CN on Al/Co-terminated CoAl(110) in the presence of preadsorbed nitrogen (4.4 × 10¹⁴ atoms/cm²), in-plane cell area 0.91 nm²; r2SCAN+rVV10//rev-vdW-DF2 (remark: the same calculation in rev-vdW-DF2 missed its lab check on clean surfaces; the slab's lower magnetic state isn't used); ΔE$_f$ (vs. CH$_4$(g), NH$_3$(g), H$_2$(g)) 1.99 eV; adsorption energy penalty vs. the clean surface (positive = weaker binding) 0.25 eV
H_i near the interfaces of ZrO$_2$ with a SiO$_2$ interlayer on Si(001), 0.7 Å into the amorphous SiO2 from interface 2, the first interface of SiO2 with ZrO2, bonded to 1 O at charge +1, bonded to 2 Zr at charge -1, Fermi level at the VBM of Si, against H2 molecules; HISS (remark: one site in one model; the H stays a proton, with its electrons on the stack's own atoms; not checked against measurements); formation energy (q = 0) 1.02 eV
interstitial H near the interface of non-crystalline SiO$_2$ on β-Ga$_2$O$_3$($\bar{2}$01), 1.5 Å into the amorphous SiO2 from interface 2, bonded to 1 O at charge +1, bonded to 1 Ga at charge -1, Fermi level at the VBM of β-Ga2O3, against H2 molecules; DFT (r2SCAN) (remark: one site in one model; not checked against measurements); formation energy (q = +1) -2.49 eV; formation energy (q = -1) 3.02 eV
CH$_2$CHCH$_2$ on the Si-terminated (111) surface of NiSi$_2$ precovered with 15.6 Ni/nm², in-plane cell area 1.15 nm²; rev-vdW-DF2 (remark: this method missed its lab check on clean surfaces); formation energy relative to CH$_4$(g) and H$_2$(g) 2.35 eV; adsorption energy penalty vs. the clean surface (positive = weaker binding) 0.15 eV
Al(acac)Cl adsorbed on Al/Ru-terminated RuAl(110), acac: acetylacetonate; optB88-vdW//rev-vdW-DF2 (remark: the same calculation in rev-vdW-DF2 missed its lab check); formation energy relative to Al(s), CH$_4$(g), H$_2$O(g), HCl(g) and H$_2$(g) -0.11 eV
O vacancy near the interface of amorphous Al$_2$O$_3$ on monolayer MoS$_2$, in a-Al$_2$O$_3$, 2.8 Å from interface 2, site bonded to 3 Al, E$_F$ at the monolayer MoS$_2$ VBM, referenced to molecular O$_2$; r2SCAN+rVV10 (remark: one site in one model; a nearby site is lower; a lower state of another sort isn't counted; a lower structure may be missing; not checked against measurements); formation energy (q = +2) 2.44 eV
interstitial C near the SiO$_2$/4H-SiC interfaces on both polar faces (model 3), 5.4 Å into the 4H-SiC from interface 2, the C face, (000-1), of 4H-SiC against SiO2, bonded to 1 C + 2 Si at charge +2, bonded to 4 Si at charge -2, Fermi level at the VBM of 4H-SiC, against graphite; DFT (r2SCAN) (remark: one site in one model; the defect moves or rebonds away from this site; its depth differs with its charge; not checked against measurements); formation energy (q = -2) 11.27 eV
NH2 adsorbed on Ru(10-15) precovered with 1.8 (EtCp) per nm², 1.69 nm² cell; rev-vdW-DF2 (remark: this method missed its lab check on clean surfaces); formation energy relative to NH$_3$(g) and H$_2$(g) -1.13 eV